DFT results

ordered Al₀.₂₅Ga₀.₇₅P (space group #215), ε_biax = +2.4% in the (001) plane, all other strains zero by GW (G0W0@PBEsol) => calculated smallest direct gap 1.956 eV
ZnSO₄ (anhydrous zinc sulfate) (space group #216), pressure: 6 GPa by HSE06@PBE => calculated smallest direct gap 6.825 eV
tetragonal perovskite barium titanium oxide, -0.5% axial strain in the [001] direction by vdW-DF-cx => calculated smallest direct gap 2.145 eV [measured: unstrained BaTiO3 (P4mm): smallest direct gap = 3.05 eV (298 K, optical absorption)]
ordered Ga₀.₅Al₀.₅N (space group #156), ε_biax = -2.4% in the (0001) plane, all other strains zero by GW (G0W0@LDA) => calculated smallest direct gap 4.436 eV
HfO₂ (hafnium dioxide) (space group #12) by HSE06@PBE => calculated smallest direct gap 7.148 eV [measured: HfO2 (phase not stated): smallest direct gap = 5.9 eV]
ordered Sn₀.₂₅Ge₀.₇₅Br₂ (space group #187) by rev-vdW-DF2 => calculated smallest direct gap 2.202 eV
CsH₂O₄Sb (space group #4), ε_biax = -0.75% in the (001) plane by HSE06@PBE => calculated smallest direct gap 4.593 eV
Al₂Ga₄P₃Sb₃ (space group #115), +2.4% axial strain in the [110] direction by GW (G0W0@PBE) => calculated smallest direct gap 0.747 eV